Simulation summary

r2SCAN meta-GGA gives Ge4 Ni2 Y3 [C2/m, monoclinic] an electrons per atom (filled shells, Ge 4p) of 3.1 and a band centre from the Fermi level (filled shells, Ge 4p) of -2.95 eV.

r²SCAN+U gives NaZr2VF11 [C2/m] a magnetic moment of 0.00 μB per atom.